## CH₃-terminated amorphous SiO₂ (4.1 Si-CH₃ nm⁻²), Al atom (bonded to 3 C, and to O of the surface) of intact adsorbed AlEt3, coverage 0.69 per nm²
r²SCAN+rVV10 results
remark: one small patch, and a learned potential made the glass; at best metastable, as a reacted form is lower
shortest Al–C bond length: 1.98 Å
largest bond length d(Al–C): 1.99 Å
adsorbate–substrate bond distance d(Al–O): 2.10 Å
vertical offset Δz from the highest non-H atom of the pre-adsorption surface: 0.6 Å